DFT results

Formula & Space group & System & Functional & Remark & Result \\
\hline
barium titanium lead oxide BaTiPb₂O₆ & P4mm & - & r2SCAN & - & hole mass (harmonic mean over directions) 1.653 m_e \\
AlB₂N₂As & Fmm2 & - & rev-vdW-DF2 & - & hole mass (harmonic mean over directions) 0.620 m_e \\
Si2HCl5 & P21/c & at 0.5 GPa & r²SCAN+D3(BJ)-ATM & - & hole mass (harmonic mean over directions) 2.673 m_e \\
Rb₂GeBr₂I₂ & I4/mmm & - & PBEsol & - & hole mass (harmonic mean over directions) 0.147 m_e \\
C2H6Mg & P21/c & - & rVV10 & doubtful & hole mass (harmonic mean over directions) 2.039 m_e \\
calcium scandate (CaSc₂O₄) & Pnma & ε_[010] = +4.5%, uniaxial & r2SCAN & - & hole mass (harmonic mean over directions) 1.767 m_e; energy relative to the unstrained cell 20.59 meV/atom; uniaxial stress, positive in tension 12.27 GPa \\
Sr₃Sc₂Cu₂O₅Se₂ & I4/mmm & - & PBEsol & - & hole mass (harmonic mean over directions) 0.782 m_e \\
ordered Si₀.₅Ge₀.₅ & P6̄m2 & -0.75% isotropic strain within the (101̄0) plane & GLLB-SC & - & hole mass (harmonic mean over directions) 0.206 m_e \\
C₂₂H₁₄N₂O₂S & C2/c & -0.8% isotropic strain within the (100) plane & r²SCAN+D3(BJ) & doubtful & hole mass (harmonic mean over directions) 7.725 m_e \\
Si₄H₈N₂S₂ & C2/c & -1% isotropic strain within the (100) plane & r²SCAN+rVV10 & - & hole mass (harmonic mean over directions) 4.054 m_e; energy relative to the unstrained cell 0.159 meV/atom; mean in-plane stress, positive in tension -0.186 GPa \\
InSbSSe₂ & P3m1 & ε_[112̄0] = -0.5%, uniaxial & r²SCAN+D3(BJ) & - & hole mass (harmonic mean over directions) 0.522 m_e; median energy of the optical transitions 3.448 eV; energy relative to the unstrained cell 0.114 meV/atom; uniaxial stress, positive in tension -0.269 GPa \\
C3H9Br2IO & C2/c & - & BEEF-vdW & doubtful & hole mass (harmonic mean over directions) 2.335 m_e \\
cubic K2SnCl6 & Fm-3m & - & WC & doubtful & hole mass (harmonic mean over directions) 1.283 m_e \\
Ca₂B₂SiO₇ & P4̄2₁m & - & r2SCAN & doubtful & hole mass (harmonic mean over directions) 3.580 m_e \\
TiSiO4 & I-4m2 & - & MS0 & - & hole mass (harmonic mean over directions) 3.835 m_e \\
PbGeS₂O₈ & R3̄m & - & r2SCAN & - & hole mass (harmonic mean over directions) 1.649 m_e \\
orthorhombic tridymite (silica) & C222₁ & strained +3.6% in shear between [001] and [100] & HSE06 & doubtful & hole mass (harmonic mean over directions) 2.102 m_e \\
PS₂ & C2/m & - & MGGAC & - & hole mass (harmonic mean over directions) 0.369 m_e \\
SrMgLa2O5 & Immm & - & PBEsol & - & hole mass (harmonic mean over directions) 1.585 m_e; shear modulus (Hill average) 40.74 GPa; Young's modulus (Hill average) 109.3 GPa; Poisson's ratio (Hill average) 0.341; longitudinal speed of sound in a polycrystal 5.371 km/s \\
pavonite (AgBi₃S₅) & - & +1.5% isotropic strain within the (100) plane & r2SCAN & - & hole mass (harmonic mean over directions) 0.785 m_e; energy relative to the unstrained cell 2.118 meV/atom; mean in-plane stress, positive in tension 0.922 GPa \\
cesium thallium lithium bromide CsTlLi₂Br₄ & I4̄2m & - & r2SCAN & - & hole mass (harmonic mean over directions) 1.587 m_e \\
indium nickel fluoride InNiF₃ & Pm3̄m & - & PBEsol+U & - & hole mass (harmonic mean over directions) 1.423 m_e; highest zone-centre vibration of the computed cell 482.5 cm⁻¹; largest spin moment on one atom 1.764 μB \\
La3TiO4Cl5 & Pnma & -1% biaxial strain in the (100) plane & r2SCAN & - & hole mass (harmonic mean over directions) 0.921 m_e; energy relative to the unstrained cell 1.607 meV/atom; mean in-plane stress, positive in tension -1.336 GPa \\
yttrium molybdenum oxide Y₂MoO₆ & Ccce & - & r2SCAN & doubtful & hole mass (harmonic mean over directions) 1.607 m_e \\